Computed values

Crystal & System & Functional & Remark & log10(net TOF / s⁻¹) at 150 °C, without competing reactions & log10(net TOF / s⁻¹) at 250 °C, without competing reactions & log10(net TOF / s⁻¹) at 350 °C, without competing reactions \\
\hline
amorphous HfO$_{2}$ with 6.7×10¹⁴ OH/cm² & reaction [C3H4F3S]* + HfCl4 → Cl* + [C3H4F3S]HfCl3 at a full inhibitor layer of CF3C2H4SH (bound by CF3C2H4SH + OH* → C3H4SF3* + H2O; 3.3 per nm²), in-plane cell area 1.19 nm², pressure of the gas 10 Pa & transition-state theory on HSE06-D3(BJ)//r2SCAN+rVV10 & not checked against measurements; from a constrained structure, not a true saddle; in the adsorbed product the ligand only bridges to the surface; one patch of a glass that a learned potential made; the constraint may raise the top; the products lie above the transition state; the separated products may be too high; with estimated vibrations & 1.1 & 3.4 & 3.3 \\